| Crystal | Space group | Case | Method | Remark | Work function [eV] |
|---|---|---|---|---|---|
| CsSnBi | P63mc | (10-10) surface, 15.8 Å film | N12 | - | 2.51 |
| YRuSn₂ | Cmcm | (0 0 1)-oriented surface, d_slab = 7.4 Å | DFT-PBEsol | - | 4.07 |
| Mn₈Si | I4/mmm | (1 1 0)-oriented surface, d_slab = 15.6 Å | DFT-PBEsol | doubtful | 4.84 |
| SrPd₂Al | Pmmn | (0 1 0)-oriented surface, d_slab = 10.3 Å | DFT-PBEsol | - | 3.88 |